Calculated properties

We ran GGA-PBEsol on CaGeO [P4/nmm, no. 129] and found that its volume is 16.1 A^3/atom.
When KBaBO3 [C2/m, no. 12] is calculated with RPA@r²SCAN, the enthalpy of formation is -2.73 eV/atom.
When CsK4ClI4 [Immm, no. 71] is calculated with GGA-PBEsol, the enthalpy of formation is -1.69 eV/atom.
We ran r²SCAN on AgSbS3 [Cmcm] and found that its crystallographic density Dx is 4.855 g/cm^3, its mean nearest-neighbor separation is 2.386 angstrom, its cell parameter a is 3.880 angstrom, its cell length b is 13.70 angstrom, its lattice parameter c is 8.382 angstrom and its average distance between each S atom and its closest neighbour is 2.244 angstrom.
We ran optPBE-vdW on PrAuSn [P63mc] and found that its total magnetic moment per atom is 0.72 Bohr magnetons per atom.
When AlSCl [P3m1] (+1.5% uniaxial strain along [1-100], other dimensions held) is calculated with HSE06+D3 (remark: doubtful: the cell may not be fully relaxed; without LO-TO splitting), the maximum zone-center phonon frequency (no LO-TO splitting) is 587 cm⁻¹.
When CrB [Cmcm, no. 63] is calculated with CHGNet 0.3.0 (machine-learned potential), the lowest zone-centre optic mode frequency (negative when imaginary) is 137.8 cm⁻¹.
When Sr4N2HCl [R-3m, no. 166] is calculated with r²SCAN+D3(BJ)-ATM (remark: without LO-TO splitting), the maximum zone-center phonon frequency (no LO-TO splitting) is 794 cm⁻¹.